DFT-PBE run on HfSn₂SSe₅, ultrathin sheet finished: lattice parameter a = 3.806 Å, lattice constant b = 19.92 Å, mean NN distance = 2.677 Å, vertical height h between the lowest and highest atoms = 3.225 Å, minimum first-shell distance around Sn = 2.616 Å, maximum first-shell bond length around tin = 2.784 Å
PBE+D3(BJ) run on NaInBr₄ [P3m1], -0.5% uniaxial deformation along [112̄0] finished: lattice parameter a = 4.154 Å, c = 11.10 Å, theoretical density = 4.596 g/cm³, mean NN distance = 2.873 Å, minimum first-shell distance around Br = 2.836 Å, maximum first-shell bond length around bromine = 3.317 Å